Computed values

With PBEsol, we obtain for the (10-10) surface of Rh2Pd7 in P-31m (4.1 Å film) a vacuum work function of 4.73 eV.

With r2SCAN+SOC, we obtain for the (100) face of Bi2 Ti1 in Fddd, #70 (4.3 Å thick film) a vacuum work function of 4.38 eV.

With r2SCAN+SOC, we obtain for the (110) face of Ba1 Ca1 Zn1 in C2/m, #12 (8.5 Å thick film) a vacuum work function of 2.24 eV.

With PBEsol, we obtain for the (110) face of Heusler ZrPd2In (9.2 Å thick film) a vacuum work function of 4.02 eV.